Computed values

pyroxene-type BiGaO3 / r²SCANh / cell volume per atom: 13.8 Å³/atom
RbThF5 in Pbcm / r2SCAN / cell volume per atom: 16.5 Å³/atom
Gd3AlO6 in Cmc2_1 / r²SCAN+rVV10, with HSE06's ε∞ / static εr: 13.8
wakefieldite (YVO4) / Boltzmann equation in r²SCAN / κL,max/κL,min at room temperature (r2SCAN, BTE): 1.43 / worst-direction phonon thermal conductivity kph at room temperature (Boltzmann transport, r2SCAN): 8.05 W m⁻¹ K⁻¹ / mean phonon Γ/ω (r2SCAN, 300 K): 1.9 % / orientation-averaged phonon thermal conductivity at room temperature from r²SCAN Boltzmann transport calculations: 9.19 W m⁻¹ K⁻¹; vs observed: thermal conductivity 9.5 W/(m K) (single crystal, along c, undoped, approximate literature average)
Ca2Si5N8 in Cc / r²SCAN, of the electrons alone, at long wavelengths / linear birefringence: 0.024 / RI: 2.014
YInN2 in Pnma / HSE06 / cell volume per atom: 15.8 Å³/atom
Zr6CoAs2 in P-62m / linear response in r²SCAN / total EPC strength: 0.52
ordered CdTe0.25Se0.75 in P-43m / B3LYP / static εr: 10.9
defect chalcopyrite CdGa2Te4 in I-4, temperature: 300 / HSE06 / BTE-calculated κ_latt in the direction of easiest heat flow at room temperature (DFT-HSE06): 4.11 W m⁻¹ K⁻¹ / directionally averaged lattice thermal conductivity κL of the isotopically pure crystal at room temperature from the HSE06 phonon BTE: 3.65 W m⁻¹ K⁻¹ / four-phonon scattering fraction for heat-carrying phonons at room temperature (BTE, HSE06): 10.1 % / phonon MFP at 50% of cumulative κL at room temperature from the HSE06 Boltzmann transport equation: 95.2 nm / aa component of the lattice thermal conductivity tensor at room temperature (phonon Boltzmann equation, DFT-HSE06): 3.33 W m⁻¹ K⁻¹ / bb component of the lattice thermal conductivity tensor at room temperature (BTE with HSE06 force constants): 3.33 W m⁻¹ K⁻¹
double perovskite Ba2ErNbO6 / r²SCAN0 / cell volume per atom: 14.7 Å³/atom
MgSnAs2 in P-4m2 / r²SCAN+rVV10 / crystal density: 4.46 g/cm^3 / energy relative to the most stable decomposition products: 20 meV atom⁻¹ / atomisation energy per atom: 3.23 eV/atom
Sr3MoN4 in C2/c / r2SCAN / incompressibility: 74 GPa
Zr4BN3 in Pm-3m / r2SCAN / calculated energy band gap: 0.00 eV
CeV2O5 in Pbam, (101) surface / r2SCAN / vacuum work function: 3.41 eV
InHf3N2 in P63/mmc / r2SCAN / net magnetization: 0.00 μB/atom
InTeBr in P21/c / AMSET (on r²SCAN's bands) / electron mobility in the photodiode: 12.5 cm²/Vs / photodiode hole mobility μh: 11.3 cm²/Vs
Hf3TiO8 in P-1, (-111) surface / r2SCAN / E_surf: 1.35 J m⁻²
Rb4Ni3F10 in I4/mmm / r²SCAN+U / largest site-resolved magnetic moment: 1.75 μB / magnetisation μ0M: 0.00 T / E(lowest non-FM order) − E(FM): -56 meV per magnetic atom
InSiS3 in R-3 / r2SCAN / shear modulus: 16 GPa / elastic modulus: 40 GPa
inverse spinel Zn2SnO4 in Imma / r2SCAN / cell volume per atom: 11.6 Å³/atom
SnTe in Pnma / r²SCAN+rVV10 / incompressibility: 25 GPa; vs observed: SnTe (cubic, Fm-3m): bulk modulus 43.5 GPa (300 K)
Rb2TeO3 in C2/m / HSE06 (remark: without LO-TO splitting) / highest Γ-point phonon frequency: 793 cm^-1
LiNiVO4 in P4122, temperature: 300 / Boltzmann equation in the hybrid HSE06 / HSE06-BTE average phonon linewidth normalized by frequency at room temperature: 3.18 % / relative coherence contribution to the lattice thermal conductivity at room temperature (BTE, HSE06): 14.64 %
Mg3SeS2 in Cc / r2SCAN / crystal density: 2.51 g/cm^3 / energy relative to the most stable decomposition products: 27 meV atom⁻¹ / atomisation energy per atom: 3.84 eV/atom